Calculated properties

Calculations on a C atom (bonded to 2 N, and to Hf of the surface) of intact adsorbed 1,3-dimethylimidazol-2-ylidene on OH-terminated m-HfO$_2$($\bar{1}$11) (terminal OH: 2.3 nm⁻², bridging OH: 2.3 nm⁻²) (at a coverage of 0.76/nm²) with r2SCAN ΔSCF on r2SCAN+rVV10 geometries (remark: its lab check passed, but had no case like this) yield a core-level C 1s binding energy (from the vacuum level of the adsorbate-free surface, calibrated to one measured line) of 290.96 eV.

With transition-state theory on HSE06-D3(BJ)//r2SCAN+rVV10, we obtain for the reaction MoF5* + H2 → MoHF4* + HF on MoF$_6$-reacted AlN(0001) (N-H* → N-MoF$_5$*, HF byproduct) with an initial termination of NH$_2$ on 3/4 and NH$_3$ on 1/4 of the top Al sites (in-plane cell area 1.00 nm², pressure of the gas 10 Pa) (remark: not checked against measurements; a lower path may exist; the adsorbed by-product has given its proton to another atom; the polar slab has an unscreened field; the precursor's own reaction is doubtful; the reference surface relaxed to a lower form) a log10 of the reverse rate constant in s⁻¹ (250 °C) of 6.2.

With r2SCAN+rVV10//rev-vdW-DF2, we obtain for COOH(a) → CO$_2$(a) + H(a) on IrAl(110)-Al/Ir (remark: not checked against measurements) a reaction energy (each species adsorbed separately) of 0.00 eV.

Calculations on CCHCHCCHC(a) → CCHCHC(a) + CHC(a) on oxygen-precovered ruthenium (0001) at 9.8 O nm⁻² (supercell area of 1.02 nm²) with RPBE//rev-vdW-DF2 (remark: the layer rearranges into a higher form than its reference, and a lower one may exist; the barrier may be too low, as DFT didn't follow the whole path) yield an activation barrier from the adsorbed reactant of 1.69 eV, a reverse activation barrier from the separately adsorbed products of 1.36 eV and an energy of the transition state less that on the clean surface, both relative to the gas of 3.13 eV.

Calculations on copper replacing silicon (Cu$_{Si}$) in alpha-quartz O$_2$Si (at the chemical-potential limit giving the lowest formation energy, Δμ(Cu) = -0.47 eV, Δμ(Si) = -6.86 eV (elemental references)) with r2SCAN with HSE06 band edges (remark: an unsure finite-size correction; not checked against measurements) yield a formation energy with Fermi level at valence band top (charge -2) of 11.76 eV and a formation energy with Fermi level at valence band top (charge -3) of 19.87 eV.

With ωB97M-V/SMD//B3LYP-D4, we obtain for the Si–O bond-breaking reaction of the HF$_2$⁻ anion with the tin silicate cluster Si(OH)$_3$-OSn(OH)$_3$ in water (1 M etchant, 3 more waters treated explicitly, associative channel) (remark: this method missed its lab check; the metal has fewer neighbors than in many solids, so may react far more easily than its film; the metal may hold too few waters; forms with a further bridge, which can be much lower, were left out) a gas-phase electronic part of the Gibbs energy barrier at 25 °C of 57.0 kJ/mol, a continuum solvation part of the Gibbs energy barrier at 25 °C of -11.3 kJ/mol, a zero-point part of the Gibbs energy barrier at 25 °C of -3.8 kJ/mol, a thermal enthalpy part of the Gibbs energy barrier at 25 °C of -1.1 kJ/mol and an entropic (-TΔS) part of the Gibbs energy barrier at 25 °C of 2.4 kJ/mol.

With r2SCAN+rVV10, we obtain for the reaction Mg* + 2 Cl* + Hacnac(g) → Mg vacancy + MgCl(acnac)(g) + HCl(g) (acnac = 4-iminopent-2-en-2-olate) at a top Mg atom (originally bonded to 5 Cl) on MgCl$_2$(10$\bar{1}$4) (1.56 nm² supercell) (remark: this method missed its lab check on which materials etch) an overall reaction energy per atom removed of 2.92 eV.

Calculations on a free-standing (010) slab of polar orthorhombic (Pca21) Hf$_{0.5}$Zr$_{0.5}$O$_2$ with 6 cation layers (polar axis: c, ordering: alternate Hf and Zr planes, adsorbate loading per face: 2 HCl per 27 Å²) with LDA on r2SCAN+rVV10 geometries (remark: not checked against measurements; sensitive to the arrangement of H) yield a magnitude of the difference between its faces' vacuum levels of 0.00 eV.

With ωB97M-V//r2SCAN+rVV10, we obtain for iPrOH adsorbed on Si(100)-(2×1), with one Cl on each dimer atom (molecularly adsorbed at 0.85 per nm²) (remark: not checked against measurements) an adsorption energy (negative if bound) of -0.31 eV.

With ωB97M-V//ωB97X-D3(BJ), we obtain for the gas-phase dissociation GaMe3(AsH3)⁺ → GaMe3 + AsH3⁺ (remark: not checked against measurements) a dissociation energy at 0 K of 1.86 eV.

With r2SCAN on HSE06 geometries, we obtain for phosphorus replacing nitrogen adjacent to hydrogen at an interstitial site (P$_{N}$–H$_{i}$) in wurtzite GaN (charge 0, spin 1/2, about Cs symmetry, nucleus: P with 1 H at 1.69 Å and 4 Ga at 2.22 to 2.27 Å, part of the defect, 1.69 Å from the atom with the most spin) (remark: this charge is never the stable one) a net spin on the atom (in its Voronoi cell) of 0.150 electrons.

With ωB97X-D3(BJ), we obtain for the transition state of the gas-phase oxidative addition MoCp2 + SiH2Cl2 → MoH(SiHCl2)Cp2 (singlet pathway) (remark: spin-contaminated) a Si-H distance (breaking bond) of 1.48 Å, a Si-H Mayer bond order (breaking bond) of 0.83, a Mo-Si distance (forming bond) of 3.29 Å, a Mo-Si Mayer bond order (forming bond) of 0.16, a Mo-H distance (forming bond) of 2.39 Å and a Mo-H Mayer bond order (forming bond) of 0.10.

Calculations on an isolated neutral He–Ti atom pair (head-on approach along the lowest potential curve found, at the stated c.m. energy) with scalar-relativistic PBE0 (remark: not checked against measurements) yield a distance of closest approach (at 1000 eV) of 0.210 Å and a distance of closest approach (at 3000 eV) of 0.1082 Å.

With ωB97M-V//ωB97X-D3(BJ), we obtain for the gas-phase dissociation GeCl4(PMe3) → GeCl3(PMe3) + Cl (remark: not checked against measurements) a bond dissociation energy at 0 K of 3.22 eV.

With DFT-LDA, we obtain for wurtzite GaN with Ca on 12.5% of the cation sites and Si on 12.5% of the cation sites (stress-free, one quasi-random Ga36Ca6Si6N48 cell) (remark: not checked against measurements) a lattice constant a of 3.194 Å and a lattice constant c of 5.164 Å.

With r2SCAN meta-GGA, we obtain for the Ba-Pt-Cd compound BaPtCd$_2$ (space group Cmcm) (after r2SCAN structural relaxation, unit cell with a < c < b) a mean Fermi velocity of 6.16 ×10⁵ m/s.

Calculations on the aqueous reaction H2O + H14OSi9 (SMILES O[Si]12[SiH2][SiH]3[SiH2][SiH]([SiH2][SiH]1[SiH2]3)[SiH2]2) → H16O2Si9 (SMILES O[Si]1(O)[SiH2][SiH]2[SiH2][SiH]([SiH3])[SiH2][SiH]1[SiH2]2) (undissociated species, c = 1 mol/L, pure H2O as implicit solvent only) with ωB97M-V/SMD//B3LYP-D4 (remark: checked against only a few measurements) yield a Gibbs energy of reaction at 25 °C of -75.4 kJ/mol and an electronic energy of reaction of -97.1 kJ/mol.

Calculations on a recoiling As atom in GaAs (space group F-43m) (bonded to 4 Ga, 144-atom cell at 0 K, kicked about 3° off [100], 52° from pointing at a bonded neighbour, on a line that passes 1.9 Å from the Ga atom 4.3 Å ahead) with r2SCAN molecular dynamics (remark: not checked against measurements) yield an energy stored in the relaxed damage (after a recoil of 13.1 eV) of 7.61 eV and an energy stored in the relaxed damage (after a recoil of 14.3 eV) of 7.37 eV.

With ωB97X-D3(BJ), we obtain for gaseous AlMe(OH2) (name: aqua(methyl)aluminium) a zero-point energy of 1.592 eV, a lowest harmonic wavenumber of 127 cm-1 and a highest harmonic wavenumber of 3922 cm-1.

Calculations on an O atom (bonded to 4 Zn; 2.98 Å from the defect) at an O vacancy holding two H (charge +2; as one H on metal and a hydroxyl; the missing O was bonded to 3 In and 1 Zn; nearest metals In at 2.0 Å, In at 2.3 Å, In at 2.4 Å, Zn at 2.4 Å and Zn at 3.0 Å) in amorphous InGaZnO$_4$ with HSE06 on r2SCAN geometries (remark: such values missed their lab check; a learned potential made the glass) yield a quadrupole coupling C_Q of ¹⁷O of 3.69 MHz.

Calculations on CH$_2$C* → CH$_2$* + C* on Si-terminated IrSi(011) (b < a < c setting) with optB88-vdW//rev-vdW-DF2 (remark: the same calculation in rev-vdW-DF2 missed its lab check; the barrier may be too low, as DFT didn't follow the whole path) yield an activation barrier from the adsorbed reactant of 1.99 eV.

Calculations on gaseous AuCl(C2H4) (name: chloro(ethylene)gold) with B2GP-PLYP-D3(BJ)//ωB97X-D3(BJ) (remark: not checked against measurements) yield a vertical ionization energy of 9.72 eV, an adiabatic ionization energy of 9.69 eV, a vertical electron affinity of 0.03 eV, an adiabatic electron affinity of 0.80 eV and an anion vertical detachment energy of 2.18 eV.

Calculations on the gas-phase dissociative electron attachment e⁻ + Sn(OMe)4 → Sn(OMe)3 + OCH3⁻ with ωB97M-V//ωB97X-D3(BJ) (remark: not checked against measurements) yield a thermochemical threshold energy at 0 K of 1.58 eV.

Calculations on the reaction GeFI(g) → GeI(g) + F(g) with B2GP-PLYP-D3(BJ)//ωB97X-D3(BJ) (remark: not checked against measurements) yield a bond dissociation energy at 0 K of 5.25 eV.